When Ba3Ga3TaSi2O14 (space group P321) is calculated with r2SCAN, from the elastic constants, the polycrystalline longitudinal sound velocity is 5.51 km s⁻¹, the vt (polycrystal) is 2.99 km s⁻¹ and the Debye temperature (TD) derived from the elastic tensor is 408 K.
We ran PBE0 on cubic strontium zirconium oxide and found that its theoretical energy band gap is 5.6 eV.
We ran DFT-r2SCAN on the (100) MgAgAs-type ScAuSn surface (remark: may be polar) and found that its surface energy is 1.5 J/m^2.
We ran DFT-r2SCAN on the (11-20) surface of Ni2GaAl2 (space group P-3m1) (no spin) and found that its work function is 4.8 eV.
We ran DFT-r2SCAN on antiperovskite Nd3InN (space group Pm-3m) and found that its heat of formation is -1.0 eV atom⁻¹.
We ran DFT-r2SCAN on the (001) monoclinic RbIn3S5 surface (space group P2/m) and found that its surface energy is 0.3 J/m^2.
When the (111) orthorhombic YZrGa3 surface (space group Cmcm) is calculated with DFT-r2SCAN, the surface energy is 1.4 J/m^2.
We ran Boltzmann equation in the hybrid HSE06 on trigonal Ac2O3 (actinium(III) oxide) (space group P-3m1) and found that its wave-like tunneling fraction of κL at 300 K from the Boltzmann transport equation with HSE06 is 6.90 %, its maximum-to-minimum directional phonon thermal conductivity ratio at 300 K from HSE06 is 1.17, its HSE06 lattice thermal conductivity along the least conductive direction at 300 K is 2.75 W m⁻¹ K⁻¹, its mean relative phonon linewidth at 300 K (HSE06) is 4.1 % and its HSE06-BTE ⟨κl⟩ at 300 K is 3.06 W m⁻¹ K⁻¹.
When trigonal BaVTeO6 (space group P-31c) is calculated with DFT-r2SCAN, the density is 5.10 g/cc, the formation energy with respect to competing phases is 55 meV atom⁻¹ and the cohesive energy Ec is 5.12 eV atom⁻¹.
When monoclinic Ti2Si2O7 (space group C2/m) is calculated with r2SCAN with the gap of HSE06, with independent particles, the max. principal optical refractive index extrapolated to zero photon energy is 1.87 and the Wemple–DiDomenico oscillator energy is 9.3 eV.
When Nb2O5 (space group Pmmn) is calculated with DFT-r2SCAN, the r2SCAN phonon thermal conductivity in the a direction at 300 K from Boltzmann transport theory is 10.72 W m⁻¹ K⁻¹, the b-axis lattice thermal conductivity at 300 K from the Boltzmann transport equation with r2SCAN is 5.35 W m⁻¹ K⁻¹, the κL along c at 300 K (r2SCAN-BTE) is 9.69 W m⁻¹ K⁻¹, the phonon MFP at 50% of cumulative κL at 300 K from the Boltzmann transport equation with r2SCAN is 19.4 nm, the mean κ_lat at 300 K with no phonon–isotope scattering (r2SCAN phonon BTE) is 8.60 W m⁻¹ K⁻¹ and the 4ph scattering rate Γ_4ph normalised by the total rate for heat-carrying modes at 300 K (BTE with r2SCAN force constants) is 9.6 %. Experiment gives Nb2O5 (amorphous) a thermal conductivity of 1 W/(m K) (film, 298 K, before heating, picosecond thermoreflectance) and a thermal conductivity of 1.1 W/(m K) (film, 298 K, after heating to 500 C, picosecond thermoreflectance).
When rhombohedral Ba3Lu4O9 (space group R3) (temperature: 300) is calculated with DFT-HSE06, the highest principal lattice thermal conductivity at 300 K from the Peierls–Boltzmann equation with the HSE06 hybrid functional is 1.52 W m⁻¹ K⁻¹, the HSE06-BTE average κ_lat at 300 K with no isotope scattering is 1.45 W m⁻¹ K⁻¹, the 4-phonon scattering normalised by total scattering for heat-transporting modes at 300 K (phonon Boltzmann equation, HSE06 hybrid DFT) is 7.9 %, the cutoff MFP giving half of the total lattice thermal conductivity at 300 K by the BTE with the HSE06 hybrid functional is 6.3 nm, the HSE06 lattice thermal conductivity in the a direction at 300 K from the phonon BTE is 1.42 W m⁻¹ K⁻¹ and the lattice thermal conductivity along the b axis at 300 K from the Boltzmann transport equation with HSE06 is 1.42 W m⁻¹ K⁻¹.